DFT results

DD-r2SCANH with spin-orbit coupling gives MgTiSb2O8 in Cmmm an excess of the least direct gap over the band gap by DD-r2SCANH of 0.00 eV.